Calculated properties

* amorphous In2O3, In atom (bonded to 5 O; 3.63 Å from the defect) at an O vacancy holding two H (charge 0; as two H on metals; the missing O was bonded to 4 In; nearest metals In at 2.0 Å, In at 2.2 Å, In at 2.3 Å, In at 2.6 Å and In at 3.7 Å): LAK on r²SCAN geometries (remark: such values missed their lab check, which had only other elements; a learned potential made the glass) quadrupole coupling C_Q of ¹¹⁵In -139 MHz
* a-InGaZnO₄, In atom (bonded to 5 O; 2.20 Å from the defect) at an O vacancy (charge +2; the missing O was bonded to 2 In and 2 Zn; nearest metals Zn at 2.0 Å, In at 2.2 Å, In at 2.5 Å, Zn at 2.6 Å and Ga at 3.1 Å): HSE06 on r²SCAN geometries (remark: such values missed their lab check, which had only other elements; a learned potential made the glass; includes a lasting rearrangement of the glass) quadrupole coupling C_Q of ¹¹⁵In 283 MHz
* amorphous In-Ga-Zn oxide (In:Ga:Zn = 3:1:1), In atom (bonded to 6 O at 2.14 to 2.28 Å), defect-free, quenched sample 2: LAK on r²SCAN geometries (remark: such values missed their lab check, which had only other elements; a learned potential made the glass) quadrupole coupling C_Q of ¹¹⁵In -173 MHz
* a-In–Ga–Zn–O with cation ratio In:Ga:Zn = 4:2:3, In atom (bonded to 5 O; to 6 O without the defect; 2.16 Å from the defect) at an O vacancy holding one H (charge -1; as H on metal; the missing O was bonded to 3 In and 1 Zn; nearest metals In at 1.9 Å, In at 2.2 Å, In at 2.2 Å, In at 2.4 Å and Zn at 2.9 Å): HSE06 on r²SCAN geometries (remark: such values missed their lab check, which had only other elements; a learned potential made the glass; it may ionize in a larger cell; metals trap two of the electrons, and in HSE06 such forms are almost never as stable as charge +1) quadrupole coupling C_Q of ¹¹⁵In -367 MHz
* indium zinc oxide (amorphous, 5 In per 1 Zn), In atom (bonded to 6 O at 2.08 to 2.33 Å), quenched structure 1, no defects: HSE06 on r²SCAN geometries (remark: such values missed their lab check, which had only other elements; a learned potential made the glass) quadrupole coupling C_Q of ¹¹⁵In 182 MHz
* indium zinc oxide (amorphous, 1 In per 3 Zn), In atom (bonded to 6 O; 3.86 Å from the defect) at interstitial H (charge -1; as H on metal; nearest metals Zn at 1.7 Å, Zn at 1.7 Å, Zn at 2.6 Å, In at 3.0 Å and Zn at 3.1 Å): HSE06 on r²SCAN geometries (remark: such values missed their lab check, which had only other elements; a learned potential made the glass; usually not the lowest form at this charge; includes a lasting rearrangement of the glass) quadrupole coupling C_Q of ¹¹⁵In 261 MHz
* amorphous In-Ga-Zn oxide (In:Ga:Zn = 2:2:1), In atom (bonded to 6 O at 2.08 to 2.36 Å), defect-free, quenched sample 3: HSE06 on r²SCAN geometries (remark: such values missed their lab check, which had only other elements; a learned potential made the glass) quadrupole coupling C_Q of ¹¹⁵In 171 MHz
* a-In–Ga–Zn–O with cation ratio In:Ga:Zn = 4:1:1, In atom (bonded to 6 O at 2.11 to 2.29 Å), quenched structure 2, no defects: LAK on r²SCAN geometries (remark: such values missed their lab check, which had only other elements; a learned potential made the glass) quadrupole coupling C_Q of ¹¹⁵In -121 MHz
* a-In–Ga–Zn–O with cation ratio In:Ga:Zn = 3:1:2, In atom (bonded to 6 O at 2.13 to 2.27 Å), quenched structure 2, no defects: r²SCAN with semicore states (remark: such values missed their lab check, which had only other elements; a learned potential made the glass) quadrupole coupling C_Q of ¹¹⁵In -163 MHz
* indium gallium oxide (amorphous, 3 In per 1 Ga), In atom (bonded to 5 O at 2.06 to 2.26 Å), quenched structure 4, no defects: r²SCAN with semicore states (remark: such values missed their lab check, which had only other elements; a learned potential made the glass) quadrupole coupling C_Q of ¹¹⁵In -201 MHz
* a-In–Ga–Zn–O with cation ratio In:Ga:Zn = 1:1:2, In atom (bonded to 5 O at 2.04 to 2.23 Å), quenched structure 6, no defects: LAK on r²SCAN geometries (remark: such values missed their lab check, which had only other elements; a learned potential made the glass) quadrupole coupling C_Q of ¹¹⁵In -227 MHz
* a-In–Ga–Zn–O with cation ratio In:Ga:Zn = 5:1:6, In atom (bonded to 5 O at 2.03 to 2.18 Å), quenched structure 4, no defects: r²SCAN (remark: such values missed their lab check, which had only other elements; a learned potential made the glass) quadrupole coupling C_Q of ¹¹⁵In 114 MHz, field-gradient asymmetry η 0.79